{"compound": "m-HfO2(001) on a-SiO2", "system": "O atom (bonded to 1 Si at 1.60 Å and 1 Hf at 2.00 Å with an angle of 129°; 8.1 Å from the defect's centre; 0.9 Å into the amorphous SiO2 from the other interface) at interstitial H (charge -1; 4.7 Å into the amorphous SiO2 from the interface) in a stack", "method": "HSE06 ΔSCF", "remark": "atoms' shifts narrowly missed their lab check; one small model of the interface", "defect-induced shift in the O 1s binding energy of the same atom [eV]": -0.26}
{"compound": "an O vacancy near the interface of amorphous ZrO2 on amorphous SiO2", "system": "4.0 Å into the amorphous ZrO2 from interface 2, at a site bonded to 3 Zr", "method": "TASK", "remark": "one site in one model; shallow levels aren't counted; a nearby site is lower; a lower state of another sort isn't counted; a charge that is stable in HSE06 wasn't tried in r2SCAN; a lower structure may be missing", "thermodynamically stable charge state with E_F at the valence band maximum of amorphous ZrO2 [e]": 2, "stable defect charge for the Fermi level at the bottom of the conduction band of amorphous ZrO2 [e]": -1}